{"formula": "silver niobium chloride AgNbCl6", "case": "2D form, in the unit cell of NaNbCl6", "xc": "DFT (r2SCAN)", "IP [eV]": 7.16}